Calculated properties

beta-MoNi4(101) surface, 6.0-Å-thick slab
functional: AM05
remark: doubtful: it includes the strain energy of another functional's geometry
surface energy: 3.5 J/m2

RbCrVCl6(11-20) surface (P312), 9.3-Å-thick slab
functional: HSE06
surface energy: 0.3 J/m2

Be2SnPbSb4 (I-4)
functional: WC
calculated band gap: 0.0 eV

BaAuGe2 (Cmcm), (001) surface, 4.5 Å film
functional: PBEsol
remark: doubtful
density of states within about 0.2 eV of the Fermi level: 0.665 states/eV per atom

Zn2Pt19Ag15 (Cm), pair arrangement: intermediate
functional: BEEF-vdW
remark: doubtful: it includes the strain energy of another functional's geometry
interaction energy of the pair (negative for attraction): -0.118 eV

ThIr2Ge2 (P4/nmm), neutral Ir vacancy (5-fold site), 40-atom cell, from the pure elements
functional: r2SCAN+SOC
remark: doubtful: it includes the strain energy of another functional's geometry
formation energy: 2.0 eV

Cs2Sb(100) surface (Pnma), 16.0-Å-thick slab
functional: r2SCAN
mean distance to the nearest neighbour: 3.502 Å
distance between the film's outermost nuclei: 15.23 Å
shortest distance between two atoms: 2.929 Å

MnAu3 (Fmmm)
functional: PBEsol+DMFT
largest lasting moment of a d shell in the paramagnet: 3.917 μB
largest instantaneous moment of a d shell: 3.993 μB

Sc2IrPt(110) surface (P4/mmm), 9.1-Å-thick slab
functional: r2SCAN+SOC
remark: doubtful
density of states within about 0.2 eV of the Fermi level: 0.612 states/eV per atom

Y3Au2Al (P4/mmm), neutral B interstitial (B_{i}), 24 atoms per supercell, pure elements as reference
functional: PET-OMAD-S (machine-learned potential)
formation energy: 0.9 eV

β-magnesium molybdate, substitutional P impurity at the O site (P_{O}) (site 1 of 5), substitution level 1/32
functional: RS-DDH
calculated gap between filled and empty levels: 2.856 eV
net spin moment of the cell: 1 μB
largest spin moment on one atom: 0.419 μB

Nb2Ti3C5 (C2/m), neutral Nb on the Ti site (Nb_{Ti}) (site 1 of 2), 30 atoms per supercell, pure elements as reference
functional: r2SCAN+SOC
remark: doubtful: it includes the strain energy of another functional's geometry
formation energy: 0.7 eV

PbZnSeTe, substitutional Tl impurity at the Pb site (Tl_{Pb}) in a sheet, substitution level 1/9
functional: PBEsol
remark: doubtful
work function: 5.5 eV

ordered Mg0.5Zn0.5O (Pmma), substitutional Hg impurity at the Zn site (Hg_{Zn}) (site 1 of 2), substitution level 1/8
functional: HSE06
calculated widest gap near the Fermi level: 3.181 eV
calculated gap between filled and empty levels: 3.181 eV
expt.: Mg0.5Zn0.5O (alloy): band gap = 4.5 eV (film, metastable solid solution)

SbPS (P1)
functional: N12-SX
calculated band gap: 1.8 eV

ZnAg2SiS4 (Fmm2)
functional: HLE17
mean electron effective mass: 0.28 m_e

ScAgH4Cr2O10 (P-1), neutral native H interstitial (H_{i}), 36 atoms per supercell, pure elements as reference
functional: AM05
remark: doubtful: it includes the strain energy of another functional's geometry
formation energy: -0.2 eV

Ti3Se5 (P-1), neutral Se-site vacancy (V_{Se}) (site 4 of 5), 32-atom supercell, Ti-rich conditions
functional: r2SCAN-L
remark: doubtful: it includes the strain energy of another functional's geometry
formation energy: 1.4 eV

SrPtAl6 (P4/mmm), substitutional Cu impurity at the Pt site (Cu_{Pt}), substitution level 1/4
functional: HSE06
substitution energy: 2.7 eV

Y4InSe3 (I4/mmm), (100) surface, 14.5 Å film
functional: HSE06
calculated band gap: 0.0 eV

Cu2O3 (copper sesquioxide) (Fdd2), (010) face, 11.9-Å-thick slab
functional: HSE06
calculated band gap: 1.4 eV

Zr2TiPdNi3As4 (P1), neutral As-site vacancy (V_{As}) (9-fold site), periodic cell with 33 atoms
functional: r2SCAN+rVV10
calculated gap between filled and empty levels: 0.000 eV

LaRu2AlO6 (Pmn21), substitutional Y impurity at the La site (Y_{La}), substitution level 1/4
functional: WC
density of states within about 0.4 eV of the Fermi level: 0.611 states/eV per atom

Au5Ag6Ga(001) surface (Immm), 11.9-Å-thick slab
functional: LDA
work function: 5.0 eV

Ir2RhPt12 (I4/m)
functional: r2SCAN
volume: 15 Å³/atom

MoAl, (100) film, about 8 Å thick
functional: HSE06
calculated band gap: 0.0 eV

B2NP(11-20) surface (R3m), 5.8-Å-thick slab
functional: PBEsol
electron affinity: 4.4 eV

Sc2In3(100) surface (P4/m), 10.6-Å-thick slab
functional: HSE06
density of states within about 0.2 eV of the Fermi level: 0.581 states/eV per atom

BNbO4 (F-43m), F substituting for O, 1 in 16
functional: HSE06
remark: doubtful: it includes the strain energy of another functional's geometry
substitution energy: 1.9 eV

La5CSe4 (I4), neutral H interstitial (H_{i}), 40 atoms per supercell, pure elements as reference
functional: HSE06
remark: doubtful: it includes the strain energy of another functional's geometry
formation energy: -0.3 eV

Zn5Se3Te2 (R3m)
functional: PBEsol
remark: without LO-TO splitting
highest zone-center phonon frequency: 232 cm-1

FeCu2Al4(0001) surface (R-3m), 13.2-Å-thick slab
functional: r2SCAN
remark: doubtful: the reference from which the result counts may be unsound
surface energy: 1.4 J/m2